Computed values

Q: What does HSE06-D3(BJ)//r2SCAN+rVV10 give for bis(acetylacetonato)dicarbonylruthenium adsorbed on silicon (100) surface, 2×1 dimer reconstruction, with one hydrogen atom on each dimer atom (simulation cell cross-section 2.36 nm²) (remark: not checked against measurements)?
A: The molecular adsorption energy (negative if bound) is -0.70 eV.

Task: estimate the transition-state theory on rev-vdW-DF2//r2SCAN+rVV10 result for the reaction [C3H4F3S]* + MoCl5 → Cl* + [C3H4F3S]MoCl4 at a full inhibitor layer of CF3C2H4SH (bound by CF3C2H4SH → C3H4SF3* + ½ H2; 5.9 per nm²) on bare Mo(110) (1.54 nm² cell, gas at 10 Pa) (remark: not checked against measurements; a structure isn't fully relaxed; from a constrained structure, not a true saddle; the final products' energy is unknown; the top may be a constrained point on the way into the layer; with estimated vibrations).
Answer: log10 of the net rate per site in s⁻¹, ignoring competing reactions (250 °C) -49.5, log10 of the net rate per site in s⁻¹, ignoring competing reactions (400 °C) -38.6 and log10 of the net rate per site in s⁻¹, ignoring competing reactions (550 °C) -31.7

Task: estimate the transition-state theory on r2SCAN+rVV10 result for dicobalt hexacarbonyl tert-butylacetylene adsorbed on a full inhibitor layer of aniline (bound by aniline → C6H6N* + ½ H2; 4.5 per nm²), less one molecule per cell, on bare TiN(100) (1.78 nm² cell) (remark: not checked against measurements; with estimated vibrations).
Answer: Arrhenius activation energy of molecular desorption (250 °C) 0.75 eV, log10 of the prefactor of molecular desorption in s⁻¹ (250 °C) 18.9, log10 of the rate constant of molecular desorption in s⁻¹ (150 °C) 10.0, log10 of the rate constant of molecular desorption in s⁻¹ (250 °C) 11.7 and log10 of the rate constant of molecular desorption in s⁻¹ (350 °C) 12.8

Q: What does transition-state theory on HSE06-D3(BJ)//r2SCAN+rVV10 give for the reaction HfCl4 → HfCl3* + Cl* at a full inhibitor layer of (dimethylamino)trimethylsilane (bound by SiMe3(NMe2) + H* → SiC3H9* + C2H7N; 2.8 per nm²), less one molecule per cell, on wurtzite CoO(0001) with 5.7 bridging OH per nm² (a model of cobalt's native oxide) (1.40 nm² cell, gas at 10 Pa) (remark: not checked against measurements; the product can fall back, so it assumes a further step that takes 1 s; with estimated vibrations)?
A: The log10 of the net rate per site in s⁻¹, ignoring competing reactions (150 °C) is 2.4, the log10 of the net rate per site in s⁻¹, ignoring competing reactions (250 °C) is 2.2 and the log10 of the net rate per site in s⁻¹, ignoring competing reactions (350 °C) is 2.0.

Q: What does rev-vdW-DF2//r2SCAN+rVV10 give for the reaction MoO2Cl2 → MoOCl2* + O* at a full inhibitor layer of ethanol (bound by EtOH → C2H5O* + ½ H2; 6.7 per nm²), less one molecule per cell, on bare W(110) slab (simulation cell cross-section 1.48 nm²) (remark: not checked against measurements; the reference layer relaxed to a lower form; the top may be a constrained point on the way into the layer; the top of the way in, as none of the reaction's own was located)?
A: The transition-state energy (relative to the separated reactants) is -0.71 eV and the shift of the transition-state energy by the inhibitor (inhibited less uninhibited surface, each at its best site) is 3.66 eV.

Task: estimate the r2SCAN+rVV10 result for the reaction C6H9* + H2O → BuCCH + OH* at a full inhibitor layer of 1-hexyne (bound by BuCCH → C6H9* + ½ H2; 6.1 per nm²) on bare Cu(111) slab (simulation cell cross-section 1.48 nm²) (remark: this method missed its lab check on layers' densities and losses; other bonds change too).
Answer: reaction energy (from the separated reactants to the separated products) 1.46 eV and desorption energy of the gaseous product 1.47 eV

Task: estimate the transition-state theory on HSE06-D3(BJ)//r2SCAN+rVV10 result for H2O adsorbed on a full inhibitor layer of butanoic acid (bound by nPrCOOH + OH* → C4H7O2* + H2O; 5.0 per nm²) on amorphous HfO2 with 6.7 OH/nm² (simulation cell cross-section 1.19 nm²) (remark: r2SCAN+rVV10 missed its lab check on layers' densities and losses; one patch of a glass that a learned potential made).
Answer: Arrhenius activation energy of molecular desorption (250 °C) 0.65 eV, log10 of the rate constant of molecular desorption in s⁻¹ (150 °C) 8.9, log10 of the rate constant of molecular desorption in s⁻¹ (250 °C) 10.4, log10 of the rate constant of molecular desorption in s⁻¹ (350 °C) 11.4 and log10 of the rate constant of molecular desorption in s⁻¹ (450 °C) 12.0

Task: estimate the transition-state theory on optB88-vdW//r2SCAN+rVV10 result for the reaction Hf(NEtMe)4 → Hf(NEtMe)3* + NEtMe* (Hf(NEtMe)4 = tetrakis(ethylmethylamido)hafnium) on bare cubic TaN(100), distorted (A = 1.54 nm², P = 10 Pa) (remark: r2SCAN+rVV10 missed its lab check on sticking probabilities; a structure isn't fully relaxed; an approximate top, which may be no true saddle; its electronic state is in doubt; the ideal slab's distortion is peculiar to this cell).
Answer: log10 of the net rate per site in s⁻¹, ignoring competing reactions (150 °C) 4.1, log10 of the net rate per site in s⁻¹, ignoring competing reactions (250 °C) 3.9, log10 of the net rate per site in s⁻¹, ignoring competing reactions (350 °C) 3.7 and log10 of the net rate per site in s⁻¹, ignoring competing reactions (450 °C) 3.4

Task: estimate the transition-state theory on optB88-vdW//r2SCAN+rVV10 result for the reaction SiC4H10* + SiC4H9* + H* → Si2C4H11* + C4H9* at a full inhibitor layer of butylsilane (bound by SiH3(nBu) → SiC4H10* + H2; 6.3 per nm²) on bare Ru(0001) slab (simulation cell cross-section 1.57 nm²) (remark: r2SCAN+rVV10 missed its lab check on layers' densities and losses; the product can fall back, so it assumes a further step that takes 1 s; the products may lie far above their lowest places; with estimated vibrations).
Answer: log10 of the net rate per site in s⁻¹, ignoring competing reactions (150 °C) -22.5, log10 of the net rate per site in s⁻¹, ignoring competing reactions (250 °C) -18.2, log10 of the net rate per site in s⁻¹, ignoring competing reactions (350 °C) -15.3 and log10 of the net rate per site in s⁻¹, ignoring competing reactions (450 °C) -13.2

Q: What does transition-state theory on rev-vdW-DF2//r2SCAN+rVV10 (no better than guessing on published processes) give for the initial uptake of MoO2Cl2 with no inhibitor on TiN(111), with a full layer of F in the places of the next N versus amorphous HfO2 with 6.7 OH per nm² (precursor pressure of 10 Pa) (remark: this method missed its lab check on sticking probabilities; first steps on ideal surfaces, not a film's selectivity; one patch of a glass that a learned potential made; the limits are for a further step that takes 1 s or no time; this approach missed its lab check on selectivity; uptake on F-covered TiN is rough)?
A: The lower limit of log10 of the uptake rate on F-covered TiN over that on HfO2 (250 °C) is -8.6, the lower limit of log10 of the uptake rate on F-covered TiN over that on HfO2 (400 °C) is -10.4, the lower limit of log10 of the uptake rate on F-covered TiN over that on HfO2 (550 °C) is -11.2, the upper limit of log10 of the uptake rate on F-covered TiN over that on HfO2 (250 °C) is -5.1, the upper limit of log10 of the uptake rate on F-covered TiN over that on HfO2 (400 °C) is -4.9 and the upper limit of log10 of the uptake rate on F-covered TiN over that on HfO2 (550 °C) is -4.4.

Task: estimate the transition-state theory on r2SCAN+rVV10 result for the reaction MoCl5 → MoCl4* + Cl* at a full inhibitor layer of aniline (bound by aniline + OH* → C6H6N* + H2O; 3.8 per nm²) on disordered RuO2 on Ru(0001) with an OH density of 3.8 nm⁻² (ruthenium native-oxide model) (A = 1.57 nm², P = 10 Pa) (remark: not checked against measurements; from a constrained structure, not a true saddle; its electronic state is in doubt; one patch of a glass that a learned potential made; the adsorbed precursor is ionized, so this holds only at about one per cell; the top may be a constrained point on the way into the layer; with estimated vibrations).
Answer: log10 of the prefactor of the reaction from the adsorbed state in s⁻¹ (400 °C) 12.2 and log10 of the rate constant of the reaction from the adsorbed state in s⁻¹ (400 °C) 5.1

Task: estimate the r2SCAN+rVV10 result for H2 adsorbed on product state of O-H* + Ru(cymene)(chd) → O-Ru(cymene)(chd·H)* on amorphous SiO2 with 4.1 OH per nm² (simulation cell cross-section 1.45 nm²) (remark: one patch of a glass that a learned potential made; the precursor's own reaction is doubtful; the slab has a lower form).
Answer: shortest distance from the molecule's H to the surface's O 2.79 Å and net Bader charge of the adsorbed molecule 0.00 e

Q: What does r2SCAN+rVV10 give for the reaction N-H* + Hf(NMe2)4 → N-Hf(NMe2)3* + HNMe2 (Hf(NMe2)4 = tetrakis(dimethylamido)hafnium) at a full inhibitor layer of pinacolborane (bound by HBpin + H* → BC6H12O2* + H2; 1.7 per nm²) on amorphous Si3N4 with 4.3 NH2 and 4.3 NH per nm² (1.16 nm² cell) (remark: one patch of a glass that a learned potential made; the slab has a lower form)?
A: The reacting H-N distance at the transition state (shortest of 4) is 1.02 Å, the reacting H-N distance at the transition state (longest of 4) is 3.52 Å, the reacting Hf-N distance at the transition state (shorter of two) is 2.28 Å and the reacting Hf-N distance at the transition state (longer of two) is 2.47 Å.

Q: What does transition-state theory on rev-vdW-DF2//r2SCAN+rVV10 give for the reaction C5H13O2Si* + H2 → C5H14O2Si + H* at a full inhibitor layer of trimethoxy(propyl)silane (bound by Si(nPr)(OMe)3 + H* → SiC5H13O2* + CH4O; 2.0 per nm²) on amorphous WO3 with 4.1 OH per nm² (a model of tungsten's native oxide) (1.46 nm² cell, gas at 10 Pa) (remark: r2SCAN+rVV10 missed its lab check on layers' densities and losses; one patch of a glass that a learned potential made; the saddle covers only part of the step; with estimated vibrations)?
A: The log10 of the net rate per site in s⁻¹, ignoring competing reactions (150 °C) is -26.0, the log10 of the net rate per site in s⁻¹, ignoring competing reactions (250 °C) is -20.6, the log10 of the net rate per site in s⁻¹, ignoring competing reactions (350 °C) is -16.9 and the log10 of the net rate per site in s⁻¹, ignoring competing reactions (450 °C) is -14.2.

Q: What does r2SCAN+rVV10 give for the reaction O-[C6H12BO2]* + MoCl5 → O-MoCl4* + [C6H12BO2]Cl at a full inhibitor layer of pinacolborane (bound by HBpin + H* → BC6H12O2* + H2; 2.7 per nm²), less one molecule per cell, on amorphous Al2O3 with 7.2 OH/nm² (simulation cell cross-section 1.11 nm²) (remark: not checked against measurements; an unconfirmed saddle; one patch of a glass that a learned potential made; the slab has a lower form)?
A: The transition-state energy (relative to the separated reactants) is -0.32 eV and the activation barrier (from the adsorbed state) is 1.07 eV.

Task: estimate the transition-state theory on rev-vdW-DF2//r2SCAN+rVV10 (no better than guessing on published processes) result for the initial uptake of tricarbonyl(trimethylenemethane)ruthenium with no inhibitor on bare Rh(111) versus amorphous SiO2 with 4.1 OH per nm² (precursor at 10 Pa) (remark: this method missed its lab check on sticking probabilities; first steps on ideal surfaces, not a film's selectivity; one patch of a glass that a learned potential made; the reference surface relaxed to a lower form; the slab has a lower form; this approach missed its lab check on selectivity; uptake on Rh(111) may be too high).
Answer: log10 of the uptake rate on Rh(111) over that on SiO2 (150 °C) 8.7

Task: estimate the transition-state theory on r2SCAN+rVV10 result for MoCl5 adsorbed on a full inhibitor layer of butanethiol (bound by BuSH + OH* → C4H9S* + H2O; 5.8 per nm²), less one molecule per cell, on hexagonal La2O3(0001) surface with a hydroxyl density of 10.0 OH/nm² (A = 1.20 nm², P = 10 Pa) (remark: not checked against measurements; the slab has a lower form; the surface has many forms, and lower ones may exist; with estimated vibrations).
Answer: log10 of the equilibrium fractional coverage by the intact molecule, ignoring reactions (400 °C) -7.3

Q: What does transition-state theory on optB88-vdW//r2SCAN+rVV10 give for the reaction [C4H10O3P]* + Ru(tmm)(CO)3 → [C4H10O3P]Ru(tmm)(CO)2* + CO (Ru(tmm)(CO)3 = tricarbonyl(trimethylenemethane)ruthenium) at a full inhibitor layer of butylphosphonic acid (bound by BuPO3H2 → PC4H10O3* + ½ H2; 5.4 per nm²), less one molecule per cell, on bare Co(0001) slab (A = 1.47 nm², P = 10 Pa) (remark: not checked against measurements; a spectator ligand has slipped on or left its metal; an unconfirmed saddle; other bonds change too; the top may be a constrained point on the way into the layer; with estimated vibrations)?
A: The log10 of the net rate per site in s⁻¹, ignoring competing reactions (150 °C) is -34.8, the log10 of the net rate per site in s⁻¹, ignoring competing reactions (250 °C) is -28.5 and the log10 of the net rate per site in s⁻¹, ignoring competing reactions (350 °C) is -24.1.

Q: What does r2SCAN+rVV10 give for the reaction O-H* + MoCl5 → O-MoCl4* + HCl at a full inhibitor layer of bis(dimethylamino)dimethylsilane (bound by SiMe2(NMe2)2 + H* → SiC4H12N* + C2H7N; 2.0 per nm²) on amorphous MoO3 with 4.1 OH/nm² (model of the native oxide on Mo) (simulation cell cross-section 1.46 nm²) (remark: not checked against measurements; a structure isn't fully relaxed; from a constrained structure, not a true saddle; its electronic state is in doubt; one patch of a glass that a learned potential made)?
A: The activation barrier (from the adsorbed state) is 0.57 eV.